| compound | symmetry | system | method | remark | result |
|---|---|---|---|---|---|
| melt-quenched amorphous InGaZnO4 (quench rate 3 K/ps) | - | O atom (bonded to 3 In and 1 Zn at 2.06 to 2.29 Å), defect-free, quenched sample 8 | LAK on r2SCAN geometries | such values missed their lab check; a learned potential made the glass | ¹⁷O quadrupole coupling C_Q (eQV_zz/h) 4.68 MHz |
| dissociation of RuO(hfac)* into RuO* and hfac* on Ru(0001) | - | hfac: hexafluoroacetylacetonate | harmonic transition-state theory on RPBE//rev-vdW-DF2 | - | log₁₀ of the forward rate constant kf (s⁻¹) at 200 °C 6.3; log₁₀ of the forward rate constant kf (s⁻¹) at 300 °C 7.5; log₁₀ of the forward rate constant kf (s⁻¹) at 400 °C 8.3; log10 of the backward rate constant in site⁻¹ s⁻¹ at 300 °C and unit coverages 4.4 |
| α-quartz SiO2 | P3221 | interstitial N, in its lowest form at each charge | HSE06 hybrid DFT | not checked against measurements | transition level ε(0/-1) measured from the VBM 4.97 eV; pressure coefficient of the (0/-1) charge transition level with respect to the valence band edge -126 meV/GPa; d(EC − ET)/dp, 0/-1 level 231 meV/GPa |
| reaction Mo((CH3)3CN)2* + O* → Mo(CH3C(CH2)(CH3)N)((CH3)3CN)* + OH* on Mo(111) | - | - | harmonic transition-state theory on optB88-vdW//rev-vdW-DF2 | the same calculation in rev-vdW-DF2 missed its lab check on barriers | log10 k_fwd (s⁻¹ per site, unit coverages) at 200 °C 3.6; log10 k_fwd (s⁻¹ per site, unit coverages) at 300 °C 5.2; log10 k_fwd (s⁻¹ per site, unit coverages) at 400 °C 6.3; log10 of the backward rate constant in site⁻¹ s⁻¹ at 300 °C and unit coverages 8.9 |
| freestanding HfO2 membrane with (010) faces and 8 cation layers, derived from the polar oIII polymorph (Pca2_1) | - | polar axis c, with 2 × (O replaced by 2 F) on each face per 26 Å² cell | PBEsol on r2SCAN+rVV10 geometries | not checked against measurements | surface energy (mean of both faces, relative to the crystal and free HF and H2O at 0 K) -0.95 J/m²; energy measured from bulk monoclinic (P21/c) and reservoirs of free HF and H2O at 0 K -136.0 meV per cation; parent-crystal ΔE vs. bulk monoclinic (P21/c) 60.0 meV per cation; energy of the exchange reaction between the bare film and HF, evolving H2O, per O replaced by 2 F (negative if exothermic) -2.357 eV; absolute value of the vacuum-level discontinuity across the film 0.00 eV |
| fcc Ir(100) roughened by a compact island of about half a monolayer of its own atoms | - | 118 Å² surface cell | PBEsol with spin–orbit coupling + Boltzmann transport | the same calculation in r2SCAN missed its lab check | diffuse scattering fraction 1 - p (0 for specular scattering) 0.790; one surface's contribution to (ρ − ρ0)d in a thick film 6.07 μΩ cm nm |
| Cu(hfac)2 adsorbed on Cu(111) | - | hfac: hexafluoroacetylacetonate | rev-vdW-DF2 | - | ΔZPE of adsorption -0.06 eV; Bader charge on the adsorbate (net) -1.01 e; ΔΦ upon adsorption (1 adsorbate per 1.41 nm²) 0.37 eV; highest harmonic vibrational frequency of the adsorbate 3152 1/cm |
| 6-atom Ir cluster on the bare α-Al2O3(0001) surface | - | lowest form found, unreacted with the surface | rev-vdW-DF2 | the same calculation in r2SCAN+rVV10 missed its lab check | −E_form per atom of the adsorbed cluster, relative to isolated adatoms (positive = stable) 2.86 eV; energy required to detach a single atom from the cluster onto the bare surface as an isolated adatom 3.93 eV; energy per metal atom referenced to the bulk phase of the metal 2.50 eV; cohesive energy per atom of the adsorbed cluster, including its bonding to the surface, vs. free atoms (positive = bound) 5.21 eV; E_4 + E_2 − EN (adsorbed clusters, N the total number of atoms) 3.91 eV; E_3 + E_3 − EN (adsorbed clusters, N the total number of atoms) 4.44 eV |
| F/Si(100)-(2×1) with F-Si-Si-F dimers | - | etch step (*Si)2(*SiF)SnF + HF(g) → (*Si)2SnF2 + *SiHF (HF breaking the Sn-Si dimer bond; Sn in place of the reacting Si atom), 1.18 nm² cell | r2SCAN+rVV10 | - | change in outward dipole moment per cell from the initial surface to the transition state 0.13 e Å; TS Hirshfeld charge (reacting Sn atom) 0.41 e; TS Hirshfeld charge (reacting Si atom) 0.14 e; TS Hirshfeld charge (reacting F atom) -0.12 e; TS Hirshfeld charge (reacting H atom) 0.07 e; change in outward dipole moment per cell from the initial surface to the adsorbed products 0.01 e Å |